Calculations on V on Ir(111) in pseudomorphic registry with RPBE (remark: the same calculation in r2SCAN+rVV10 missed its lab check on wetting) yield a layer 1 addition energy per atom, relative to the equilibrium bulk metal (negative: wets) of -0.19 eV, an energy per atom to add ML 2, referenced to strain-free bulk metal of -0.12 eV, an energy per atom to add ML 3, referenced to strain-free bulk metal of 0.09 eV, a change in surface energy on adding the first monolayer, relative to the bulk metal of -0.46 J m-2, an adsorption energy per atom of the first monolayer, free-atom reference (positive = exothermic) of 5.02 eV and a first-monolayer subsurface energy relative to the surface overlayer, per atom (negative if burial is favoured) of -1.17 eV.

Calculations on HfO₂ in the tetragonal P42/nmc structure with Ba replacing 3.12% of the cations, charge-balanced by vacancies on 1.56% of the O sites (ε_xx = ε_yy = -2% referred to the polar phase's (001) plane, this phase's own lowest-energy orientation, one SQS realization, Hf₃₁BaO₆₃) with DFT (r2SCAN) (remark: not checked against measurements; the tetragonal cell is distorted, and is tetragonal only on average) yield a mean electronic dielectric constant of 4.72.

With rev-vdW-DF2, we obtain for the reaction Ni(dmap)* + H* → Ni* + Hdmap* on Ni/Si-terminated NiSi(111) (Hdmap: 1-dimethylamino-2-propanol, dmap: 1-dimethylamino-2-propoxide) (remark: this method missed its lab check; the saddle is only one stage's, and another may be higher; a much lower path may exist; DFT didn't follow the whole path) an activation energy E_a (reference: reactants adsorbed separately) of 2.45 eV.

Calculations on N on O's site in a stack of amorphous Al2O3 between Pt(111) electrodes (1.1 Å from the electrode's outer plane at interface 1, at a site bonded to 2 Al + 1 Pt, 9.9×10¹³ per cm²) with hybrid DFT (HSE06) (remark: one site in one model; the defect moves or rebonds away from this site; run without spin) yield a defect-induced gain in Bader electrons of the electrode of 0.01 and a Bader charge on N of -1.04 e.

With DFT (r2SCAN), we obtain for Hf₀.₅Zr₀.₅O₂:Cd (9.38 cat%) in the monoclinic P21/c phase with compensating V_O on 4.69% of sites (relaxed lattice parameters and positions (zero stress), one Zr₁₅Hf₁₄Cd₃O₆₁ SQS, no configurational averaging) (remark: not checked against measurements; the polar phase is strongly distorted; a more distorted form of the stress-free polar phase is lower) an energy relative to the polar orthorhombic Pca2_1 phase of -40.1 meV per formula unit.

Calculations on adsorbed MoH on Si-terminated Mo₃Si(110) with rev-vdW-DF2 yield a total net Bader charge summed over the adsorbate atoms of -0.06 e, a ΔΦ_ads at an area of 1.35 nm² per adsorbate of -0.17 eV and a top harmonic vibrational frequency of the adsorbed species of 1425 cm-1.

Calculations on Ru(EtCp)2 adsorbed on bare θ-TaN(0001), ending in Ta (coverage 1.12 per nm², intact) with vdW-DF2 (remark: partly dissociated, with a bond stretched by over 18%; the surface is metastable, as it has a lower form; at best metastable, as a reacted form is lower in r2SCAN+rVV10) yield a closest bonding distance of adsorbate Ru to surface Ta of 2.59 Å.

Calculations on the product-side complex on the gas-phase ligand-exchange pathway from GeCl₄ + AlH(CH₃)₂ to GeHCl₃ + Al(CH₃)₂Cl (2S+1 = 1) with ωB97X-D3(BJ) yield a d(Ge–Cl) for the bond broken by the reaction of 3.32 Å, a Ge-Cl MBO (bond broken on reaction) of 0.09, a d(Al–H) for the bond broken by the reaction of 4.04 Å, an Al-H MBO (bond broken on reaction) of 0.00, a Ge-H bond distance (bond that forms during the reaction) of 1.51 Å and a germanium-hydrogen bond order from Mayer analysis for the bond that the reaction forms of 0.91.

With r2SCAN+rVV10, we obtain for a surface W atom (bonded to 10 W, and to 2 C of the adsorbate; level with the adsorbate-free surface's top heavy atom) beside intact adsorbed hexafluoroacetylacetone (enol) on clean W(110) (surface coverage 0.88 nm⁻²) a minimum bond distance r_min(W–W) of 2.70 Å, a largest bonded W–W distance of 3.32 Å, a minimum W–C bond distance to the adsorbed species of 2.18 Å and a maximum bond length r_max(W–C_ads) of 2.42 Å.

Calculations on the reaction SiH2(NEt2)2 → SiH(NEt2)2* + H* (SiH2(NEt2)2 = bis(diethylamino)silane) at a full inhibitor layer of aniline (bound by aniline → C6H6N* + ½ H2; 2.6 per nm²), less one molecule per cell, on clean Mo(110) (1.54 nm² surface unit cell) with rev-vdW-DF2//r2SCAN+rVV10 (remark: not checked against measurements) yield a saddle-point energy relative to the isolated reactants of -2.38 eV, a reaction barrier from the adsorbed state of 0.19 eV and a final-state energy with products adsorbed, relative to reactants at infinite separation of -2.65 eV.

Calculations on the isolated neutral Be–V diatomic system (most stable electronic state found, E = 0 for the dissociated atoms) with scalar-relativistic CCSD(T) (remark: not checked against measurements) yield an E_int at R = 0.7 Å of 87.26 eV, an E_int at R = 0.8 Å of 51.76 eV, an E_int at R = 0.9 Å of 30.94 eV, an E_int at R = 1 Å of 19.09 eV, an E_int at R = 1.1 Å of 12.44 eV and an E_int at R = 1.3 Å of 6.274 eV.

With hybrid DFT (HSE06), we obtain for an Ag_Si center in α-quartz silicon dioxide [P3₂21] (charge -2, spin 1/2, about C2 symmetry, nucleus: Ag with 4 O at 1.98 to 2.19 Å, part of the defect and with the most spin) (remark: transition-metal guests' couplings missed their lab check; the orbital term is left out, and may be large) an a_iso(¹⁰⁷Ag) of -33.9 MHz and a b(¹⁰⁷Ag) (A∥ = a + 2b) of -38.3 MHz.